Simulation summary

r2SCAN+rVV10 run on Ir (001)/CaF2 (111) (fluorite type) finished: spacing = 2.34 Å
r2SCAN+rVV10 run on Mo(110) on HfO2(210) (polar orthorhombic hafnia structure) finished: spacing = 1.50 Å
r2SCAN+rVV10 run on Sr(111) on MoO2(100) (tugarinovite structure) finished: spacing = 1.50 Å
r2SCAN+rVV10 run on Sr (111)/KCl (001) (rock salt type) finished: spacing = 3.43 Å
r2SCAN+rVV10 run on Au(001) on SnO2-ended BaSnO3(001) (cubic perovskite structure) finished: spacing = 2.19 Å
r2SCAN+rVV10 run on TiN(001) on AlN(10−10) (wurtzite structure) finished: spacing = 2.16 Å
r2SCAN+rVV10 run on Pt(001) on Hf-ended SrHfO3(101) (orthorhombic perovskite structure) finished: spacing = 2.16 Å
r2SCAN+rVV10 run on Ti (0001)/Al-terminated Ti2AlN (0001) (211 MAX type) finished: spacing = 2.25 Å
r2SCAN+rVV10 run on Ni(001) on C(111) (diamond structure) finished: spacing = 1.77 Å
r2SCAN+rVV10 run on CuAu (101)/TiO2 (101) (anatase structure) finished: spacing = 2.16 Å
r2SCAN+rVV10 run on Ga (010)/Mg2SiO4 (100) (olivine type) finished: spacing = 1.87 Å
r2SCAN+rVV10 run on Sn (100)/Nb2O5 (110) (B-type pentoxide type) finished: spacing = 2.35 Å